Computed values

ScTiB4 (space group P6/mmm, hexagonal), 1/1 SL | TM | E_f: -1.02 eV per atom
CuZnSn2O6 (space group R3, rhombohedral) | LDA (remark: doubtful: it includes the strain energy of another functional's geometry) | E_f: -1.49 eV per atom